Calculated properties

With r2SCAN with the gap of HSE06, with independent particles, we obtain for GaNaI4 (I-4) a film extinction coefficient at 193 nm of 1.12 and a refractive index n of the film at 193 nm of 2.57.
With r2SCAN, with independent particles, we obtain for cobalt mononitride (F-43m) a film extinction coefficient at 193 nm of 1.47 and a refractive index n of the film at 193 nm of 1.17.
Calculations on VNbO3F (Cc) with r2SCAN+U with the gap of HSE06, with independent particles yield a film extinction coefficient at 193 nm of 0.96 and a refractive index n of the film at 193 nm of 2.28.
Calculations on Zr4N3Cl2 (P-3m1) with r2SCAN+D4, with independent particles yield a film extinction coefficient at 193 nm of 0.98 and a refractive index n of the film at 193 nm of 2.45.
Calculations on CuTaSi (Pnma) with r2SCAN, with independent particles yield a film extinction coefficient at 193 nm of 2.47, a refractive index n of the film at 193 nm of 2.32 and a thickness giving an optical density (OD) of 3 at a wavelength of 193 nm of 42 nm.
With r2SCAN+rVV10, with independent particles, we obtain for ZrMgTe2IBr (P3m1) a film extinction coefficient at 193 nm of 1.06 and a refractive index n of the film at 193 nm of 2.34.
With r2SCAN+rVV10, with independent particles, we obtain for AlTa5Sb2 (I4/mcm) a film extinction coefficient at 193 nm of 2.04, a refractive index n of the film at 193 nm of 2.20 and a thickness giving an optical density (OD) of 3 at a wavelength of 193 nm of 51 nm.
With r2SCAN+rVV10 with the gap of HSE06, with independent particles, we obtain for antimony(III) oxide (Pccn) a film extinction coefficient at 193 nm of 1.32 and a refractive index n of the film at 193 nm of 2.31.